Calculated properties

PBEsol gives AsLaPd (Cmcm) a formation energy of -1.26 eV per atom.